First-principles data

Crystal  Symmetry  Case  Functional  Remark  Result
AgAsTeO6  #163  F substitutional on O, in equilibrium with the host's decomposition products  r²SCAN with HSE06 band edges  further charges may be stable  formation energy with Fermi level at valence band top (charge +1) -0.01 eV; formation energy with Fermi level at valence band top (charge -1) 3.26 eV
SrLa2Ta2N6  I4/mmm  (001) surface, ending in N over La  r²SCAN  -  outer atoms move out from slab middle (N) -0.01 Å
zinc-blende ZnSe  -  Hf hopping between interstitial positions, q = +2  r²SCAN  -  migration barrier (in all three dimensions) 0.73 eV
4H-silicon carbide  -  Ge–O complex (Ge_Si–O_C)  r²SCAN  -  lowest energy found relative to the nearest pair (charge +2, 3.61 Å apart) 0.10 eV; lowest energy found relative to the nearest pair (charge +2, 3.62 Å apart) 0.11 eV
praseodymium arsenide(110) slab  #225  a half layer of PrAs termination above PrAs  r²SCAN+rVV10  -  tensile surface stress averaged over directions 0.5 N/m
Ca8AsP3I4  #166  O substitutional on As  r²SCAN+rVV10 with HSE06 band edges  further charges may be stable  unpaired electrons (charge +1) 0.00; unpaired electrons (charge 0) 1
Bi2Sr2O5(101) slab  #11  Bi termination above O (out of SrO), 2 O, Bi, Sr (out of SrO), Sr and 2 O  r²SCAN  -  outer atoms move out from slab middle (Bi) -0.16 Å
InAuZr(110) slab  #216  InAuZr termination above InAuZr, from the bulk band edges  HSE06  -  electron affinity 4.0 eV
Pr4NS3Cl3  P63mc  (11-20) surface, ending in Cl (out of PrSCl) over PrS (out of PrSCl) and Pr2NSCl, from the bulk band edges  HSE06  4f levels left out  electron affinity 2.4 eV
Ni3Yb(10-11) slab  #166  a half layer of Yb termination above Ni  r²SCAN  -  moment within spheres of topmost atoms (Yb) 0.26 μB; moment within spheres of topmost atoms (Ni) 0.53 μB
Na3SbO3  #217  Sb self-interstitial  r²SCAN with HSE06 band edges  further charges may be stable  unpaired electrons (charge +3) 0.00; unpaired electrons (charge +1) 0.00; unpaired electrons (charge 0) 1; unpaired electrons (charge -1) 0.00
AlCuTeS(110) slab  #24  CuAlS2 termination above CuAlTe2, from the bulk band edges  r²SCAN  -  electron affinity 4.0 eV
PbxMn1−xSe (x = 0.75)  #225  randomly substituted solid solution  r²SCAN+rVV10  -  mean sizes of spin moments in atomic spheres (Mn) 4.44 μB
indium titanate  #62  F substitutional on O, 4c position, (x, y, z) = (0.37, 0.25, 0.15)  HSE06  -  transition level above valence band (+1/0) 3.69 eV; transition level below conduction band (+1/0) 0.00 eV
distrontium rhodate  #142  dilute limit of Co doping  r²SCAN  it replaces Rh; with a chemical potential of -1.2 eV for the replaced atom  heat of solution from its element -1.60 eV
monoclinic Ta6S  -  -  r²SCAN  -  calculated band gap with spin-orbit coupling 0.00 eV